DFT results

parallel bilayer of MoSi2N4 in AbBcBbA AbBcBbA stacking, ε$_{xx}$ = ε$_{yy}$ = +2%, atomic planes listed from the bottom, A/B/C for anions and a/b/c for cations | LDA (remark: not checked against measurements) | energy relative to AbBcBbA BcCaCcB stacking: 48.56 meV per unit cell | van der Waals gap (distance between facing atomic planes): 3.663 angstrom
two parallel WSi$_2$N$_4$ layers in the registry midway between AbBcBbA BcCaCcB and AbBcBbA CaAbAaC, ε$_{xx}$ = ε$_{yy}$ = -4%, atomic planes listed from the bottom, A/B/C for anions and a/b/c for cations | LDA (remark: not checked against measurements) | energy relative to AbBcBbA BcCaCcB stacking: 6.64 meV per unit cell | van der Waals gap (distance between facing atomic planes): 3.099 angstrom
bilayer of WSiGeN4 (N-Ge-N-W-N-Si-N from the bottom) on WSi2N4 in AbBcBbA CaAbAaC stacking, stacking notation starts at the bottom, capitals mark anions, common in-plane lattice imposed on the layers | optB86b-vdW (remark: not checked against measurements) | energy relative to AbBcBbA BcCaCcB stacking: 4.89 meV per unit cell | van der Waals gap (distance between facing atomic planes): 2.951 angstrom | potential step (top vacuum minus bottom vacuum): 448.3 mV | frequency of the shearing vibration between rigid layers: 13.9 cm-1 | rigid-layer breathing mode frequency: 26.5 cm-1
parallel bilayer of WGe2N4 in AbBcBbA AbBcBbA stacking, site letters run upward through the stack, cations lowercase and anions uppercase | r2SCAN+rVV10 (remark: not checked against measurements) | energy relative to AbBcBbA BcCaCcB stacking: 83.62 meV per unit cell | van der Waals gap (distance between facing atomic planes): 3.453 angstrom